HfCuSi in Pnma by DFT (PBE) -> calculated density 9.78 g/cm^3, E_hull (compound itself excluded from the hull) -41 meV atom⁻¹, cohesive energy 5.44 eV/atom, density of states at the Fermi level 0.44 per eV per atom
monoclinic LiAlSeBr2 in Cc by DFT (r2SCAN) -> calculated density 3.30 g/cm^3, E_hull (compound itself excluded from the hull) 23 meV atom⁻¹, cohesive energy 3.43 eV/atom
tetragonal NaSr4SnSi2 in I4/mcm by DFT (r2SCAN) -> calculated density 3.40 g/cm^3, E_hull (compound itself excluded from the hull) 20 meV atom⁻¹, cohesive energy 3.14 eV/atom
CsAg2AuTe2 in C2/m by DFT (r2SCAN) -> calculated density 6.46 g/cm^3, E_hull (compound itself excluded from the hull) 14 meV atom⁻¹, cohesive energy 2.87 eV/atom